DFT results

| formula | symmetry | functional | reflectivity (450 nm) [%] | reflectivity (550 nm) [%] | reflectivity (633 nm) [%] | reflectivity (650 nm) [%] |
|---|---|---|---|---|---|---|
| LaMg2In | P4/mmm | r2SCAN | 55 | 65 | 65 | 64 |
| tetragonal NbPd6Zn | #123 | r2SCAN | 64 | 64 | 61 | 60 |
| orthorhombic Sc4BS3 | #65 | r2SCAN | 29 | 34 | 36 | 37 |
| cubic MgCu4Al | #216 | r2SCAN | 59 | 68 | 68 | 66 |
| tetragonal ScNi2RhB | #123 | r2SCAN | 47 | 52 | 57 | 57 |
| hexagonal Ba5Zn5In | #187 | r2SCAN | 41 | 50 | 57 | 59 |
| La3Zn2Ga3 | Cmcm | r2SCAN | 57 | 58 | 57 | 56 |
| Sn5As4Se | C2/m | r2SCAN | 71 | 72 | 67 | 65 |